Within transition-state theory on ωB97M-V//r²SCAN+rVV10, the reaction C4H11O2Si* + H* → C4H10 + H2O2Si* at a full inhibitor layer of butyltrihydroxysilane (bound by Si(nBu)(OH)3 + H* → SiC4H11O2* + H2O; 2.8 per nm²) on amorphous SiO₂ with 4.1×10¹⁴ OH/cm² (1.45 nm² cell) (remark: r2SCAN+rVV10 missed its lab check on layers' densities and losses; a higher saddle may lie on the way; one patch of a glass that a learned potential made; the slab has a lower form; with estimated vibrations) is found to have a log₁₀ of the net reaction rate per surface site (s⁻¹) at 150 °C, side reactions ignored of -17.2, a log₁₀ of the net reaction rate per surface site (s⁻¹) at 250 °C, side reactions ignored of -11.4, a log₁₀ of the net reaction rate per surface site (s⁻¹) at 350 °C, side reactions ignored of -7.5 and a log₁₀ of the net reaction rate per surface site (s⁻¹) at 450 °C, side reactions ignored of -4.7.

Within transition-state theory on r²SCAN+rVV10, the reaction C2F3O2* → C2F3O* + O* at a full inhibitor layer of CF3COOH (bound by CF3COOH → C2O2F3* + ½ H2; 6.3 per nm²) on clean (0001) surface of ruthenium (1.57 nm² cell) (remark: this method missed its lab check on layers' densities and losses; faster ways of decomposing weren't searched; the loss may only thin the layer; the product can fall back, so it assumes a further step that takes 1 s; the products may lie far above their lowest places) is found to have a log₁₀ of the net reaction rate per surface site (s⁻¹) at 150 °C, side reactions ignored of -10.6, a log₁₀ of the net reaction rate per surface site (s⁻¹) at 250 °C, side reactions ignored of -8.6, a log₁₀ of the net reaction rate per surface site (s⁻¹) at 350 °C, side reactions ignored of -7.2 and a log₁₀ of the net reaction rate per surface site (s⁻¹) at 450 °C, side reactions ignored of -6.2.

Within transition-state theory on ωB97M-V//r²SCAN+rVV10, the reaction Ru(chd)(CO)3 → RuC9H8O3(NH2)* (in which the surface's Si-N bond parts, with what it took from the surface in brackets; Ru(chd)(CO)3 = tricarbonyl(1,3-cyclohexadiene)ruthenium) at a full inhibitor layer of acetylacetone (enol) (bound by Hacac + NH2* → C5H7O2* + NH3; 3.4 per nm²), less one molecule per cell, on amorphous Si₃N₄ surface with 4.3 NH₂ nm⁻² and 4.3 NH nm⁻² (1.16 nm² cell, gas at 10 Pa) (remark: not checked against measurements; a lower path may exist; its edge-sharing tetrahedra may be unusually reactive; one patch of a glass that a learned potential made; the product can fall back, so it assumes a further step that takes 1 s; the slab has a lower form; with estimated vibrations) is found to have a log₁₀ of the net reaction rate per surface site (s⁻¹) at 150 °C, side reactions ignored of -20.3, a log₁₀ of the net reaction rate per surface site (s⁻¹) at 250 °C, side reactions ignored of -19.5 and a log₁₀ of the net reaction rate per surface site (s⁻¹) at 350 °C, side reactions ignored of -18.9.